PET-OMat-S (machine-learned potential) run on AlGaZn3 [P6_3mc, hexagonal] finished: shear modulus (Hill average) = 9.80 GPa, Young's modulus (Hill average) = 27.94 GPa, elastic constant C11 = 79.22 GPa, elastic constant C12 = 56.64 GPa, elastic constant C13 = 56.79 GPa, elastic constant C33 = 66.65 GPa
PET-OMat-S (machine-learned potential) run on AlB2P2Sb [P3m1, trigonal] finished: shear modulus (Hill average) = 66.80 GPa, Young's modulus (Hill average) = 163.9 GPa, elastic constant C11 = 182.8 GPa, elastic constant C12 = 49.19 GPa, elastic constant C13 = 50.13 GPa, elastic constant C33 = 241.6 GPa
PET-OMAD-S (machine-learned potential) run on ordered GaP0.4As0.4Sb0.2 [I-4m2, tetragonal] finished: shear modulus (Hill average) = 37.07 GPa, Young's modulus (Hill average) = 93.60 GPa, elastic constant C11 = 122.4 GPa, elastic constant C12 = 27.75 GPa, elastic constant C13 = 48.17 GPa, elastic constant C33 = 98.70 GPa
PET-MAD-S 1.6+D3(BJ) (machine-learned potential) run on H2SeSr2 [I4/mmm, tetragonal] finished: shear modulus (Hill average) = 27.14 GPa, Young's modulus (Hill average) = 67.24 GPa, elastic constant C11 = 114.7 GPa, elastic constant C12 = -2.48 GPa, elastic constant C13 = 23.49 GPa, elastic constant C33 = 70.13 GPa